Calculated properties

## reaction Ru(tmm)(CO)2* → Ru(tmm)(CO)* + CO* on Ru(10-15), tmm: trimethylenemethane
r²SCAN+rVV10//rev-vdW-DF2 results
remark: this method puts whole depositions too far uphill
reaction energy at infinite separation of the adsorbed species: -0.38 eV

## clean Cu(111), Si atom (in C3H9Si; bonded to 3 C, and to 2 Cu of the surface) of the adsorbed product of the step SiMe3(NMe2) → SiMe3* + NMe2*, areal coverage of 1.14 per square nanometer
RPBE ΔSCF on r²SCAN+rVV10 geometries results
remark: not checked against measurements; the product may have lower forms
core-level Si 2p3/2 binding-energy shift (relative to Si bonded to N and 3 C in gaseous SiMe3(NMe2), after adding the adsorbate-free surface's work function): -1.59 eV

## reaction Mo((CH3)3CN)2(N(CH3)2)2* → Mo((CH3)3CN)2(CH3NCH2)(N(CH3)2)* + H* on Mo(110) precovered with 2.3 (CH3)3CN per nm², 1.75 nm² of surface per periodic cell
optB88-vdW//rev-vdW-DF2 results
remark: the same calculation in rev-vdW-DF2 missed its lab check on clean surfaces' barriers
E_a from the adsorbed reactant: 0.43 eV
E_TS relative to the gas-phase reactant: -1.30 eV
E_TS(covered) − E_TS(clean), both relative to the gas phase: 2.90 eV

## rhombohedral indium monoselenide, interstitial Cl atom
HSE06 results
remark: a lower state may be missing; a charge may not be stable; this method missed its lab check
E(+1/-1) - E_VBM: 1.09 eV
E_CBM - E(+1/-1): 0.07 eV

## 3C-silicon carbide (space group F-43m, No. 216), C-site I, charge state +3, free-carrier scattering neglected, defect concentration 1 × 10²⁰ cm⁻³
r²SCAN + T-matrix and Boltzmann transport results
remark: this method missed its lab check on dopants that give free carriers; may not be converged in the phonon mesh
phonon thermal conductivity at room temperature with the defect's mass mismatch but unchanged force constants: 190 W m⁻¹ K⁻¹

## Si(100)-(2×1), with one H on each dimer atom, butanethiol adsorbed, 1.18 nm² cell
r²SCAN+rVV10 results
closest-contact distance r_min from adsorbate H to surface H: 2.21 Å

## individual Ti atom on the (0001) surface of Co
transition-state theory on r²SCAN+rVV10 with RPBE's prefactor results
remark: this method missed its lab check on barriers; only a scale, as the barrier is under 3 kT
hopping rate per path in the easiest direction at 250 °C: 2.2e+11 s⁻¹
hopping rate per path in the easiest direction at 400 °C: 4e+11 s⁻¹

## acetylacetone (enol) adsorbed on aminated monoclinic HfO2(001), with 3.8 bridging NH2 and 3.8 bridging OH per nm², coverage 0.95 per nm², intact
ωB97M-V//r²SCAN+rVV10 results
remark: not checked against measurements; the surface is metastable, as it has a lower form; at best metastable, as a reacted form is lower in r2SCAN+rVV10
adsorption energy (negative if bound): -0.93 eV

## amorphous InGaZnO₄, O atom (of a hydroxyl; neighbours Ga at 2.09 Å (which has 5 O), In at 2.11 Å (5 O), Zn at 2.23 Å (5 O); H at 0.991 Å; 0.99 Å from the defect) at interstitial H (charge +1; as a hydroxyl; nearest metals In at 2.5 Å, Ga at 2.6 Å, Ga at 2.7 Å, Zn at 2.7 Å and In at 3.0 Å)
r²SCAN results
remark: such values missed their lab check; a learned potential made the glass
¹⁷O QCC (C_Q): -4.73 MHz
quadrupolar asymmetry parameter η_Q: 0.85

## amorphous In-Ga-Zn-O (In:Ga:Zn = 1:3:6), mean spectrum of 8 random O atoms, melt-quench model no. 3, without defects, 1 eV smearing, energy calibration from the experimental ZnO peak position
LAK with a full core hole on r²SCAN geometries results
remark: such values missed their lab check; a learned potential made the glass
oxygen K-edge XAS onset (0.25 Mb cross-section threshold): 532.25 eV
absorption-weighted mean photon energy ⟨E⟩ at the O K edge from 528 to 548 eV: 538.61 eV
O K-edge NEXAFS peak position (1st of 2): 534.6 eV
E_peak (O K-edge XAS, 2nd of 2 peaks): 537.7 eV

## amorphous SiO2 with 4.1 OH per nm², reaction O-H* + Ru(tmm)(CO)3 → O-Ru(CO)3(tmm·H)* (Ru(tmm)(CO)3 = tricarbonyl(trimethylenemethane)ruthenium) at a full inhibitor layer of 2,2,6,6-tetramethyl-3,5-heptanedione (enol) (bound by Hthd + OH* → C11H19O2* + H2O; 1.4 per nm²), less one molecule per cell,, 1.45 nm² cell, gas at 10 Pa
transition-state theory on HSE06-D3(BJ)//r²SCAN+rVV10 results
remark: not checked against measurements; one patch of a glass that a learned potential made; the product can fall back, so it assumes a further step that takes 1 s; the slab has a lower form; with estimated vibrations
log₁₀ of the net reaction rate per surface site (s⁻¹) at 150 °C, side reactions ignored: -5.3
log₁₀ of the net reaction rate per surface site (s⁻¹) at 250 °C, side reactions ignored: -6.9
log₁₀ of the net reaction rate per surface site (s⁻¹) at 350 °C, side reactions ignored: -8.1

## the gas-phase dissociative ionization e⁻ + AsMe2(NCO) → AsMe(NCO) + CH3⁺ + 2 e⁻
ωB97M-V//ωB97X-D3(BJ) results
remark: not checked against measurements
minimum energy thermochemically required for the reaction at 0 K: 12.45 eV

## cobalt at the coincidence-lattice interface between the (0001) face of Ru and the (001) face of TiN, solute at its lowest-energy site, one per 1.01 nm², with TiN strained 3.1% and -0.2% to fit a 16:11 surface-cell match at 4.3° rotation
r²SCAN results
remark: an idealized interface, with no sites tried inside the TiN
smallest Co-Ti spacing around the Co solute: 2.36 Å
smallest Co-Ru spacing around the Co solute: 2.43 Å
smallest Co-N spacing around the Co solute: 3.23 Å
Bader charge of solute Co: -0.14 e
m_Hirshfeld of the Co solute: 1.17 μ_B
V_Vor(Co solute): 12.6 Å³

## ZrO₂ (polar orthorhombic, Pca2_1) co-doped with Al on 3.12% and Y on 3.12% of cation sites, with charge-compensating vacancies on 1.56% of the O sublattice, no applied stress, one SQS realization with cell contents Zr₃₀AlYO₆₃
HSE06 results
remark: not checked against measurements
a-axis lattice parameter: 5.278 Å
lattice constant b: 5.065 Å
cell parameter c: 5.099 Å

## diamond (carbon), substitutional Si, neutral defects at 1e20 cm⁻³
r²SCAN + T-matrix and Boltzmann transport results
remark: this method missed its lab check
mean inverse phonon lifetime at 4 THz from the defect mass difference alone: 0.083 ns⁻¹
mean inverse phonon lifetime at 6 THz from the defect mass difference alone: 0.49 ns⁻¹
mean inverse phonon lifetime at 8 THz from the defect mass difference alone: 1.9 ns⁻¹
mean inverse phonon lifetime at 12 THz from the defect mass difference alone: 22 ns⁻¹
mean inverse phonon lifetime at 16 THz from the defect mass difference alone: 110 ns⁻¹
mean inverse phonon lifetime at 24 THz from the defect mass difference alone: 58 ns⁻¹

## clean Pt(111), reaction Hf(NMe2)4 → C8H23HfN4* + H* (by C-H scission; Hf(NMe2)4 = tetrakis(dimethylamido)hafnium) at a full inhibitor layer of ethanol (bound by EtOH → C2H5O* + ½ H2; 4.2 per nm²), less one molecule per cell,, in-plane cell area 1.67 nm², pressure of the gas 10 Pa
transition-state theory on optB88-vdW//r²SCAN+rVV10 results
remark: not checked against measurements; from a constrained structure, not a true saddle; with estimated vibrations
log10(k_rev/s⁻¹) at 250 °C: 8.1
log10 of the fraction of impinging molecules that react at 250 °C: 0.0

## the gas-phase dissociative ionization e⁻ + SnF4(PH3) → SnF4⁺ + PH3 + 2 e⁻
PBE0-D3(BJ)//ωB97X-D3(BJ) results
remark: not checked against measurements
minimum energy thermochemically required for the reaction at 0 K: 14.45 eV

## porous organosilicate glass (SiCOH) with a CH3:Si ratio of 2:3 (Si₂₇C₁₈O₄₅H₅₄ model), reaction Si-CH3 + NH3 → Si-NH2 + CH4 of one molecule with one Si-CH3 bond, one typical bond, r = 1.84 Å, θ(Si–C–X) = 111°/111°/112°, nearest neighbors of attacked Si: 3 O and 1 C, of leaving C: 3 H and 1 Si
r²SCAN+rVV10 results
remark: not checked against measurements; the glass is a bond-switching model
energy of the pre-reaction complex relative to the gas-phase molecule and the bare glass: -0.28 eV

## gas-phase reaction SnH3(OEt) → SnH3(OH) + C2H4
transition-state theory on ωB97M(2)//PBE0-D3(BJ) results
remark: not checked against measurements
lg(k∞/s⁻¹) at T = 200 °C: -14.8
lg(k∞/s⁻¹) at T = 300 °C: -9.7
lg(k∞/s⁻¹) at T = 400 °C: -6.2

## the transition state in the aqueous oxidation of the Si-H bond of SiH3-H by H2O2, 3 further explicit waters, etchant at 1 mol/L, one-step oxidation; at this point: Si-O forms, H-O forms, Si-H breaks and O-O breaks
ωB97M-V/SMD//B3LYP-D4 results
Wiberg bond index (WBI) for the Si-H bond to the departing group: 0.69
IAO partial charge of the central Si: 0.74 e
IAO-derived partial atomic charge on the H being displaced: -0.14 e
Si-O WBO (bond being formed): 0.41

## CoSi₂(111) surface reaction SiIN(C(CH₃)(NCH(CH₃)₂))(CH(CH₃)₂) → iPr-amd + SiI (Si termination, all species adsorbed), iPr-amd: N,N'-diisopropylacetamidinate
harmonic transition-state theory on RPBE//rev-vdW-DF2 results
log₁₀ of the forward rate constant k_f (s⁻¹) at 200 °C: -2.0
log₁₀ of the forward rate constant k_f (s⁻¹) at 300 °C: 0.5
log₁₀ of the forward rate constant k_f (s⁻¹) at 400 °C: 2.3
log10 of the reverse rate constant in s⁻¹ at 300 °C, per site at unit coverages: 1.3

## a free-standing (111) film of 4 cation layers cut from non-polar orthorhombic (Pbcn) Hf0.5Zr0.5O2, indexed on a 4.9 × 5.7 × 5.2 Å cell, Hf and Zr in alternate planes, bare
one-shot HSE06 on r²SCAN+rVV10 orbitals and geometries results
remark: not checked against measurements; it may have no barrier to the lower form; only metastable
surface formation energy (mean of both faces): 1.29 J m-2
energy measured from that of the bulk P21/c monoclinic structure: 569.2 meV per cation

## HF adsorbed on Rh(111) precovered with 6.0 N per nm², 1.01 nm² cell
rev-vdW-DF2 results
remark: the layer rearranges into a lower form than its reference
intramolecular F–H bond length of the adsorbed species: 0.94 Å

## BCl3 adsorbed on Ir(111)
detailed balance with unit sticking on rev-vdW-DF2 results
remark: this method missed its lab check on binding energies
log₁₀ of the desorption rate coefficient in s⁻¹ at 200 °C: 3.9
log₁₀ of the desorption rate coefficient in s⁻¹ at 300 °C: 6.1
log₁₀ of the desorption rate coefficient in s⁻¹ at 400 °C: 7.6

## GeFBr₂⁺ formation from gas-phase GeFBr₃ (e⁻ + GeFBr₃ → GeFBr₂⁺ + Br + 2e⁻)
ωB97M-V//ωB97X-D3(BJ) results
remark: not checked against measurements
minimum energy thermochemically required for the reaction at 0 K: 11.63 eV

## the aqueous oxidation of the Si-Si bond of Si(SiH3)(OH)2-SiH3 (a cluster model of silicon) by H2O2 with HCl, 3 further explicit waters, etchant at 1 mol/L, its parts already together, multistep oxidation
ωB97M-V/SMD//B3LYP-D4 results
remark: this method missed its lab check; in ωB97M-V/SMD it lies below a neighboring minimum, so is no barrier from that side
Gibbs free energy difference ΔG at 25 °C of transition state 1 (Si-O formation accompanied by H transfer) with respect to the sum of the isolated reactants: 52.2 kJ/mol

## single gas-phase pair of neutral Mn and Au atoms, lowest electronic state found, interaction energy divided by the bare nuclear Coulomb repulsion
scalar-relativistic r²SCAN results
remark: not checked against measurements
screening function at an interatomic distance of 0.7 Å: 0.0183
screening function at an interatomic distance of 0.8 Å: 0.0120
screening function at an interatomic distance of 0.9 Å: 0.00808
screening function at an interatomic distance of 1 Å: 0.00552
screening function at an interatomic distance of 1.1 Å: 0.00382
screening function at an interatomic distance of 1.2 Å: 0.00268

## P21/c Hf₀.₅Zr₀.₅O₂ with 6.25% of the cations replaced by Ge, in-plane lattice fixed to the polar phase's (001) plane at +2% biaxial strain, most stable orientation of this phase, one Hf₁₅Zr₁₅Ge₂O₆₄ special quasirandom structure
LDA results
remark: not checked against measurements
relative energy with respect to the ferroelectric Pca2_1 film: -69.4 meV per formula unit

## gas-phase reaction CH2CHCCH → CHCHCCH + H
PBE0-D3(BJ) results
remark: not checked against measurements
ΔH_298K of reaction: 458.7 kJ/mol
reaction entropy change, ΔS_r, at 298 K and 1 bar: 120 J/(mol K)

## K₃Au₅In (space group Imma, No. 74), DFT-r2SCAN optimised structure, a_0 < c_0 < b_0
LAK + Boltzmann transport with a constant mean free path results
remark: not checked against measurements
orbital MR (B ⊥ I, Bλ = 100 T nm, three-axis average): 4.1 %
orbital MR (B ⊥ I, Bλ = 1000 T nm, three-axis average): 83 %
longitudinal orbital MR (three-axis average, field × mean free path = 100 T nm): 2.5 %
longitudinal orbital MR (three-axis average, field × mean free path = 1000 T nm): 33 %

## the reaction CH2CHCH2* → CH2CHCH* + H* on Al/Ni-terminated NiAl(110)
harmonic transition-state theory on RPBE//rev-vdW-DF2 results
log₁₀ of the forward rate constant k_f (s⁻¹) at 200 °C: 2.3
log₁₀ of the forward rate constant k_f (s⁻¹) at 300 °C: 4.1
log₁₀ of the forward rate constant k_f (s⁻¹) at 400 °C: 5.3
log10 of the reverse rate constant in s⁻¹ at 300 °C, per site at unit coverages: 7.2

## the gas-phase dissociative ionization e⁻ + GaCl2(StBu) → GaCl2⁺ + StBu + 2 e⁻
r²SCAN-D4//ωB97X-D3(BJ) results
remark: not checked against measurements
minimum energy thermochemically required for the reaction at 0 K: 11.51 eV